DFT results

Calculations on Y2NiIn (No. 123) with DFT (PBEsol) (remark: doubtful) yield a Fermi-surface average of vF of 4.093 10⁵ m/s. With r2SCAN+SOC, we obtain for SrCu (No. 166) (remark: doubtful) a Fermi-surface average of vF of 4.662 10⁵ m/s. With HSE06 hybrid DFT, we obtain for HfZrRuRh (No. 216) (remark: doubtful) a Fermi-surface average of vF of 4.675 10⁵ m/s. With r2SCAN meta-GGA, we obtain for LaYPdCu (F-43m) (remark: doubtful) a Fermi-surface average of vF of 4.312 10⁵ m/s. Calculations on BaGa (No. 194) with BEEF-vdW (remark: doubtful) yield a Fermi-surface average of vF of 3.448 10⁵ m/s. Calculations on Sc2IrPt (P4/mmm) with DFT (PBEsol) yield a Fermi-surface average of vF of 5.829 10⁵ m/s. Calculations on Pd3Ag (Pm-3m) with r2SCAN meta-GGA (remark: doubtful) yield a Fermi-surface average of vF of 3.096 10⁵ m/s. With DFT-LDA, we obtain for AgInSe2 (No. 156) (remark: doubtful) a Fermi-surface average of vF of 2.729 10⁵ m/s. With DFT (PBEsol), we obtain for V2MoFe (No. 225) (remark: doubtful) a Fermi-surface average of vF of 2.345 10⁵ m/s. With r2SCAN+D3(BJ)-ATM, we obtain for Zr2RuZn (No. 123) (remark: doubtful) a Fermi-surface average of vF of 3.804 10⁵ m/s. With AM05, we obtain for L12 FePd3 (remark: doubtful) a Fermi-surface average of vF of 2.859 10⁵ m/s. With DFT-LDA, we obtain for ordered Ba0.5Sr0.25Ca0.25 (No. 216) (remark: doubtful) a Fermi-surface average of vF of 1.840 10⁵ m/s. With HSE06 hybrid DFT, we obtain for CsCl-type YbIr a Fermi-surface average of vF of 3.066 10⁵ m/s. With HSE06 hybrid DFT, we obtain for BaSrMgPd (No. 160) (remark: doubtful) a Fermi-surface average of vF of 4.056 10⁵ m/s. With r2SCAN meta-GGA, we obtain for Sr2RhGa (No. 160) (remark: doubtful) a Fermi-surface average of vF of 4.161 10⁵ m/s. Calculations on Y2IrIn (No. 123) with HSE06 hybrid DFT yield a Fermi-surface average of vF of 4.287 10⁵ m/s. With r2SCAN meta-GGA, we obtain for ordered Mg0.5Zn0.5Sc (No. 123) (remark: doubtful) a Fermi-surface average of vF of 2.268 10⁵ m/s. With r2SCAN meta-GGA, we obtain for Sr2MgAg (No. 123) (remark: doubtful) a Fermi-surface average of vF of 4.126 10⁵ m/s. Calculations on V2WRh (No. 123) with r2SCAN+SOC (remark: doubtful) yield a Fermi-surface average of vF of 2.415 10⁵ m/s. With v2-sregTM, we obtain for Rh3Ni (Pm-3m) (remark: doubtful) a Fermi-surface average of vF of 4.147 10⁵ m/s. Calculations on CaPb (No. 123) with DFT-LDA (remark: doubtful) yield a Fermi-surface average of vF of 9.052 10⁵ m/s. Calculations on Ca2MgAu (No. 123) with HSE06 hybrid DFT yield a Fermi-surface average of vF of 6.211 10⁵ m/s. With r2SCAN meta-GGA, we obtain for TiTaMoCo (No. 216) a Fermi-surface average of vF of 3.091 10⁵ m/s. Calculations on Nb3In (P4/mmm) with HSE06 hybrid DFT (remark: doubtful) yield a Fermi-surface average of vF of 3.641 10⁵ m/s. Calculations on ScPo (No. 194) with DFT-LDA (remark: doubtful) yield a Fermi-surface average of vF of 2.902 10⁵ m/s. With r2SCAN meta-GGA, we obtain for Sr2Ca (I4/mmm) (remark: doubtful) a Fermi-surface average of vF of 3.472 10⁵ m/s. With vdW-DF3-opt2, we obtain for Mo3Cr (No. 123) a Fermi-surface average of vF of 4.172 10⁵ m/s. Calculations on CdBiSb (P3m1) with HSE06 hybrid DFT (remark: doubtful) yield a Fermi-surface average of vF of 8.380 10⁵ m/s. Calculations on RuPt3 (No. 123) with MS-B86bl yield a Fermi-surface average of vF of 4.186 10⁵ m/s. Calculations on Au2AgAl (No. 123) with r2SCAN meta-GGA (remark: doubtful) yield a Fermi-surface average of vF of 10.19 10⁵ m/s. Calculations on Mg2PdBi (No. 123) with HSE06 hybrid DFT (remark: doubtful) yield a Fermi-surface average of vF of 9.121 10⁵ m/s. With r2SCAN meta-GGA, we obtain for InSn (No. 141) a Fermi-surface average of vF of 12.70 10⁵ m/s.